First-principles data

Calculations on the initial uptake of bis(ethylcyclopentadienyl)ruthenium after the inhibitor acetylacetone (enol) (100 Pa; a layer with a one-molecule gap in each cell wherever it stays) on clean Cu(111) vs. SiOCH modelled as methylated a-SiO2 with 2.8 Si-CH3/nm² and 1.4 OH/nm² (precursor at 10 Pa) with transition-state theory on optB88-vdW//r²SCAN+rVV10 (no better than guessing on published processes) (remark: r2SCAN+rVV10 missed its lab check on sticking probabilities; first steps on ideal surfaces, not a film's selectivity; one patch of a glass that a learned potential made; the limits are for a further step that takes 1 s or no time; the slab may have a lower form; this approach missed its lab check on selectivity; uptake on Cu(111) may be too high; uptake on SiOCH may be too high) yield a lower limit of log10 of the uptake rate on Cu(111) over that on SiOCH (150 °C) of 9.4, a lower limit of log10 of the uptake rate on Cu(111) over that on SiOCH (250 °C) of 9.8, a lower limit of log10 of the uptake rate on Cu(111) over that on SiOCH (350 °C) of 7.6, a upper limit of log10 of the uptake rate on Cu(111) over that on SiOCH (150 °C) of 18.1, a upper limit of log10 of the uptake rate on Cu(111) over that on SiOCH (250 °C) of 13.2 and a upper limit of log10 of the uptake rate on Cu(111) over that on SiOCH (350 °C) of 10.4.